Task: estimate the r2SCAN meta-GGA result for TaNi6Cu (P-6m2, No. 187).
Answer: size of the Cu NMR quadrupolar coupling C_Q 6.08 MHz and maximum copper nuclear quadrupole resonance (NQR) frequency 3.04 MHz

Task: estimate the r2SCAN meta-GGA result for MgTa2Ir2 (P4/mbm, No. 127).
Answer: size of the Ta NMR quadrupolar coupling C_Q 2097 MHz and maximum tantalum nuclear quadrupole resonance (NQR) frequency 447 MHz

Q: What does r2SCAN meta-GGA give for Ba(N3)Cl (P21/m, No. 11)?
A: The size of the Cl NMR quadrupolar coupling C_Q is 1.95 MHz and the maximum chlorine nuclear quadrupole resonance (NQR) frequency is 1.10 MHz.

Q: What does r2SCAN meta-GGA give for Sr2CaWN4 (Pmn21, No. 31)?
A: The size of the Ca NMR quadrupolar coupling C_Q is 1.66 MHz, the maximum calcium nuclear quadrupole resonance (NQR) frequency is 0.355 MHz, the electric field gradient V_zz at W is 18.7 ×10²¹ V/m² and the W quadrupolar asymmetry parameter η_Q is 0.35.

Task: estimate the r2SCAN meta-GGA result for LaIr2GaGe (P4/nmm, No. 129).
Answer: size of the Ga NMR quadrupolar coupling C_Q 12.1 MHz, maximum gallium nuclear quadrupole resonance (NQR) frequency 6.07 MHz, electric field gradient V_zz at Ge -4.24 ×10²¹ V/m², Ge quadrupolar asymmetry parameter η_Q 0.00, size of the Ge NMR quadrupolar coupling C_Q 20.1 MHz and maximum germanium nuclear quadrupole resonance (NQR) frequency 3.35 MHz

Task: estimate the r2SCAN meta-GGA result for Sr2Pd6In (C2/m).
Answer: size of the In NMR quadrupolar coupling C_Q 261 MHz and maximum indium nuclear quadrupole resonance (NQR) frequency 43.5 MHz

Q: What does r2SCAN+U give for Eu2Mn(BO3)2 (C2/m)?
A: The size of the Mn NMR quadrupolar coupling C_Q is 24.2 MHz, the maximum manganese nuclear quadrupole resonance (NQR) frequency is 6.52 MHz, the electric field gradient V_zz at B is 2.62 ×10²¹ V/m², the B quadrupolar asymmetry parameter η_Q is 0.08, the size of the B NMR quadrupolar coupling C_Q is 2.57 MHz and the maximum boron nuclear quadrupole resonance (NQR) frequency is 1.29 MHz.

Task: estimate the r2SCAN+U result for Na2Mn2PdO6 (C2/m, No. 12).
Answer: size of the Mn NMR quadrupolar coupling C_Q 17.2 MHz and maximum manganese nuclear quadrupole resonance (NQR) frequency 5.10 MHz

Q: What does r2SCAN+rVV10 give for KNaBeBr4 (P21/m, No. 11)?
A: The size of the Na NMR quadrupolar coupling C_Q is 0.974 MHz, the maximum sodium nuclear quadrupole resonance (NQR) frequency is 0.514 MHz, the electric field gradient V_zz at Be is -0.046 ×10²¹ V/m², the Be quadrupolar asymmetry parameter η_Q is 0.51, the size of the Be NMR quadrupolar coupling C_Q is 0.059 MHz and the maximum beryllium nuclear quadrupole resonance (NQR) frequency is 0.031 MHz.

Q: What does r2SCAN+rVV10 give for BaSrCdSb2 (Cmc21, No. 36)?
A: The size of the Sr NMR quadrupolar coupling C_Q is 18.4 MHz, the maximum strontium nuclear quadrupole resonance (NQR) frequency is 3.05 MHz, the electric field gradient V_zz at Cd is 4.34 ×10²¹ V/m² and the Cd quadrupolar asymmetry parameter η_Q is 0.84.

Task: estimate the r2SCAN meta-GGA result for MgCoZn12 (C2/m, No. 12).
Answer: size of the Co NMR quadrupolar coupling C_Q 17.6 MHz and maximum cobalt nuclear quadrupole resonance (NQR) frequency 3.64 MHz

Q: What does r2SCAN meta-GGA give for K3Li2IO6 (C2/m, No. 12)?
A: The size of the I NMR quadrupolar coupling C_Q is 38.2 MHz and the maximum iodine nuclear quadrupole resonance (NQR) frequency is 11.5 MHz.

Q: What does r2SCAN meta-GGA give for SrScZn4 (P6/mmm, No. 191)?
A: The size of the Sc NMR quadrupolar coupling C_Q is 5.11 MHz, the maximum scandium nuclear quadrupole resonance (NQR) frequency is 1.10 MHz, the electric field gradient V_zz at Zn is 6.25 ×10²¹ V/m², the Zn quadrupolar asymmetry parameter η_Q is 0.00, the size of the Zn NMR quadrupolar coupling C_Q is 18.4 MHz and the maximum zinc nuclear quadrupole resonance (NQR) frequency is 5.53 MHz.

Task: estimate the r2SCAN meta-GGA result for CaBe2P2 (P-3m1, No. 164).
Answer: size of the Be NMR quadrupolar coupling C_Q 0.058 MHz, maximum beryllium nuclear quadrupole resonance (NQR) frequency 0.029 MHz, electric field gradient V_zz at P -0.31 ×10²¹ V/m² and P quadrupolar asymmetry parameter η_Q 0.00

Q: What does r2SCAN+rVV10 give for Cs2RbH3 (I4/mmm, No. 139)?
A: The size of the Rb NMR quadrupolar coupling C_Q is 4.37 MHz and the maximum rubidium nuclear quadrupole resonance (NQR) frequency is 2.18 MHz.

Q: What does r2SCAN meta-GGA give for BaPuN2 (P63/mmc, No. 194)?
A: The size of the N NMR quadrupolar coupling C_Q is 0.663 MHz and the maximum nitrogen nuclear quadrupole resonance (NQR) frequency is 0.497 MHz.

Task: estimate the r2SCAN+rVV10 result for K2BrCl (R-3m, No. 166).
Answer: size of the Br NMR quadrupolar coupling C_Q 9.69 MHz, maximum bromine nuclear quadrupole resonance (NQR) frequency 4.84 MHz, electric field gradient V_zz at Cl -0.51 ×10²¹ V/m², Cl quadrupolar asymmetry parameter η_Q 0.00, size of the Cl NMR quadrupolar coupling C_Q 1.02 MHz and maximum chlorine nuclear quadrupole resonance (NQR) frequency 0.509 MHz

Task: estimate the r2SCAN+rVV10 result for C14H14ClNO2S (P-1, No. 2).
Answer: size of the S NMR quadrupolar coupling C_Q 5.99 MHz, maximum sulfur nuclear quadrupole resonance (NQR) frequency 3.03 MHz, electric field gradient V_zz at Cl 35.0 ×10²¹ V/m², Cl quadrupolar asymmetry parameter η_Q 0.15, size of the Cl NMR quadrupolar coupling C_Q 69.0 MHz and maximum chlorine nuclear quadrupole resonance (NQR) frequency 34.6 MHz

Task: estimate the r2SCAN meta-GGA result for CaZn2In2 (I4/mmm, No. 139).
Answer: size of the Zn NMR quadrupolar coupling C_Q 10.5 MHz, maximum zinc nuclear quadrupole resonance (NQR) frequency 3.16 MHz, electric field gradient V_zz at In -6.37 ×10²¹ V/m², In quadrupolar asymmetry parameter η_Q 0.00, size of the In NMR quadrupolar coupling C_Q 119 MHz and maximum indium nuclear quadrupole resonance (NQR) frequency 19.8 MHz

Q: What does r2SCAN+rVV10 give for C6H20Cl2N4O4S (C2/c, No. 15)?
A: The size of the Cl NMR quadrupolar coupling C_Q is 70.2 MHz and the maximum chlorine nuclear quadrupole resonance (NQR) frequency is 35.2 MHz.

Task: estimate the r2SCAN+rVV10 result for EuIF (P4/nmm, No. 129).
Answer: size of the I NMR quadrupolar coupling C_Q 77.0 MHz, maximum iodine nuclear quadrupole resonance (NQR) frequency 23.1 MHz, electric field gradient V_zz at F -0.25 ×10²¹ V/m² and F quadrupolar asymmetry parameter η_Q 0.00

Task: estimate the r2SCAN+U result for CoSb2O6 (cobalt(II) antimonate) (P-31m, No. 162).
Answer: size of the Sb NMR quadrupolar coupling C_Q 82.0 MHz, maximum antimony nuclear quadrupole resonance (NQR) frequency 24.6 MHz, electric field gradient V_zz at O -11.3 ×10²¹ V/m², O quadrupolar asymmetry parameter η_Q 0.31, size of the O NMR quadrupolar coupling C_Q 7.01 MHz and maximum oxygen nuclear quadrupole resonance (NQR) frequency 2.06 MHz

Task: estimate the r2SCAN+U result for MgCoAs2O7 (P21/c, No. 14).
Answer: size of the Co NMR quadrupolar coupling C_Q 85.6 MHz and maximum cobalt nuclear quadrupole resonance (NQR) frequency 17.5 MHz

Task: estimate the r2SCAN meta-GGA result for ThVB4 (Cmmm, No. 65).
Answer: size of the V NMR quadrupolar coupling C_Q 1.96 MHz and maximum vanadium nuclear quadrupole resonance (NQR) frequency 0.419 MHz

Task: estimate the r2SCAN meta-GGA result for Mg2Zn2Al3 (C2/m, No. 12).
Answer: size of the Zn NMR quadrupolar coupling C_Q 3.11 MHz and maximum zinc nuclear quadrupole resonance (NQR) frequency 0.924 MHz

Task: estimate the r2SCAN meta-GGA result for MgHfAuIn (P4mm, No. 99).
Answer: size of the Hf NMR quadrupolar coupling C_Q 990 MHz, maximum hafnium nuclear quadrupole resonance (NQR) frequency 212 MHz, electric field gradient V_zz at In -5.37 ×10²¹ V/m², In quadrupolar asymmetry parameter η_Q 0.00, size of the In NMR quadrupolar coupling C_Q 100 MHz and maximum indium nuclear quadrupole resonance (NQR) frequency 16.7 MHz

Q: What does r2SCAN+rVV10 give for CsYbGeTe3 (Cmcm, No. 63)?
A: The size of the Ge NMR quadrupolar coupling C_Q is 23.1 MHz and the maximum germanium nuclear quadrupole resonance (NQR) frequency is 3.70 MHz.

Q: What does r2SCAN meta-GGA give for TiCrIr2B2 (P-62m)?
A: The size of the Cr NMR quadrupolar coupling C_Q is 7.35 MHz and the maximum chromium nuclear quadrupole resonance (NQR) frequency is 3.68 MHz.

Task: estimate the r2SCAN meta-GGA result for ZrPd9Bi2 (P4/mmm, No. 123).
Answer: size of the Bi NMR quadrupolar coupling C_Q 62.1 MHz and maximum bismuth nuclear quadrupole resonance (NQR) frequency 10.4 MHz

Q: What does r2SCAN meta-GGA give for Ca2Cu2SbP (P-6m2, No. 187)?
A: The size of the Sb NMR quadrupolar coupling C_Q is 58.3 MHz, the maximum antimony nuclear quadrupole resonance (NQR) frequency is 17.5 MHz, the electric field gradient V_zz at P is -3.85 ×10²¹ V/m² and the P quadrupolar asymmetry parameter η_Q is 0.00.

Q: What does r2SCAN meta-GGA give for KTiTaO5 (Pnma, No. 62)?
A: The size of the Ti NMR quadrupolar coupling C_Q is 5.63 MHz, the maximum titanium nuclear quadrupole resonance (NQR) frequency is 1.08 MHz, the electric field gradient V_zz at Ta is 7.81 ×10²¹ V/m², the Ta quadrupolar asymmetry parameter η_Q is 0.98, the size of the Ta NMR quadrupolar coupling C_Q is 598 MHz and the maximum tantalum nuclear quadrupole resonance (NQR) frequency is 115 MHz.

Q: What does r2SCAN meta-GGA give for ScPd5Ga (P4/mmm, No. 123)?
A: The size of the Ga NMR quadrupolar coupling C_Q is 6.40 MHz and the maximum gallium nuclear quadrupole resonance (NQR) frequency is 3.20 MHz.